Calculated properties

According to r2SCAN+D3(BJ), V(Ti)[0] (site 2 of 2) in HfTi2SiO8 (Imm2) (48-atom host supercell) has a net spin magnetisation per cell of 4 μ_B. According to r2SCAN+D3(BJ), N(O) (site 4 of 4) in C2HO2 (P21/m) (substituted fraction x = 1/16) has a net spin magnetisation per cell of 1 μ_B and a largest on-site spin moment of 0.315 μ_B. According to r2SCAN+D3(BJ), Ta(Ag) in chalcopyrite silver aluminum disulfide (I-42d) (substituted fraction x = 1/10) has a net spin magnetisation per cell of 4 μ_B and a largest on-site spin moment of 1.807 μ_B. According to r2SCAN+D3(BJ)-ATM, V(As)[0] (next to 4 Al) in Ga3Al5P4As4 (R3m) (48-atom host supercell) (remark: doubtful) has a net spin magnetisation per cell of 1 μ_B and a largest on-site spin moment of 0.123 μ_B. At the r2SCAN+rVV10 level, Ni(i)[0] in SrNi6P2 (P4/mmm) (36-atom host supercell) (remark: doubtful) shows a net spin magnetisation per cell of 6.663 μ_B. According to TASK, As(S) (site 1 of 5) in Hf4ZrS10 (C2/m) (5% As-doped) (remark: doubtful) has a net spin magnetisation per cell of 0.333 μ_B and a largest on-site spin moment of 0.083 μ_B. According to r2SCAN+D3(BJ)-ATM, Sr substituting for In in corundum-type In2O3 (R-3c) (1 in 16) has a net spin magnetisation per cell of 1 μ_B and a largest on-site spin moment of 0.127 μ_B. At the PBEsol level, Mn substituting for Si in FeSi-type RuSi (P213) (1 in 16) shows a net spin magnetisation per cell of 2.983 μ_B and a largest on-site spin moment of 2.670 μ_B.